Crystal & Case & Method & Remark & Mean bond length from Ga to hydroxide [Å] & Mean bond length from Ga to water [Å] & Mean number of hydrogen bonds donated to the outer waters & Mean number of hydrogen bonds accepted from the outer waters \\
\hline
Ga(OH)(H₂O)₅²⁺ (aq) & geometry: octahedral, multiplicity: 1 & B3LYP-D4/C-PCM with 12 explicit outer waters & a structure keeps a stray imaginary mode & 1.910 & 2.029 & 10 & 4 \\